DFT results

[r²SCAN+D3(BJ)] NbW3S7Se (space group P3m1), +1.5% biaxial strain in the (0001) plane, other dimensions held: density of electronic states g(E) within roughly 0.4 eV on either side of the Fermi level = 0.204 states/eV per atom
[DFT (r2SCAN)] h-TiAl2, under 4.5 GPa: density of electronic states g(E) within roughly 0.2 eV on either side of the Fermi level = 0.391 states/eV per atom
[hybrid DFT (HSE06)] monoclinic Cd4Hg2SeTe5 (space group #8), under 2 GPa: longest center-to-vertex distance in the Cd coordination polyhedron = 2.827 Å, (V − V0)/V0 = -4.299 %
[TASK] hexagonal LiO: strong optical absorption onset E_onset at 10 μm⁻¹ = 5.797 eV, R(589 nm) = 5.351 %, index of refraction n for 589 nm light = 1.602, absorption index k at 589 nm = 0.000, index of refraction n for 193 nm light = 1.824, absorption index k at 193 nm = 0.616
[N12] cubic Al2Ti2O7 (space group #227): electron band mass = 0.45 m_e
[hybrid DFT (HSE06)] monoclinic Bi3SbV4O16 (space group #3), (100) in-plane biaxial strain of -0.8%: theoretical Eg = 3.01 eV
[PET-OMat-S (machine-learned potential)] orthorhombic BaPb2Te2Se (space group #71): lowest optical phonon frequency at Γ (imaginary shown as negative) = 19.62 cm⁻¹
[hybrid DFT (HSE06)] rhombohedral Ta3Ti3Ir2 (space group #155), in the unit cell of Zr3Ti3Ir2: theoretical Eg = 0.00 eV